| Formula | Space group | Functional | Modulus of rigidity (Hill average) [GPa] | Hill-averaged Young's modulus [GPa] | VRH Poisson's ratio | Polycrystalline P-wave velocity [km s⁻¹] | Aggregate shear-wave velocity V<sub>S</sub> [km s⁻¹] | Debye temperature derived from elastic moduli [K] |
|---|---|---|---|---|---|---|---|---|
| orthorhombic Hf<sub>2</sub>NbCN<sub>2</sub> | Imm2 | PET-MAD-S 1.6 (machine-learned potential) | 134.4 | 335.4 | 0.247 | 5.864 | 3.397 | 495.3 |